RPBE//rev-vdW-DF2 run on the reaction CO* → C* + O* on Ru(0001) precovered with 9.8 CO per nm², 1.02 nm² cell (remark: not checked against measurements) finished: reaction energy with each species adsorbed separately = 0.82 eV
r2SCAN+rVV10 run on clean Mo(110), reaction Mo(cht)(CO)3 → Mo(cht)(CO)3* (between the inhibitors; Mo(cht)(CO)3 = tricarbonyl(cycloheptatriene)molybdenum) at a full inhibitor layer of bis(dimethylamino)dimethylsilane (bound by SiMe2(NMe2)2 → SiC6H17N2* + ½ H2; 2.0 per nm²), surface cell area 1.54 nm² (remark: not checked against measurements; the inhibitors move aside, over an unknown barrier) finished: energy change of reaction from isolated reactants to adsorbed products = -3.00 eV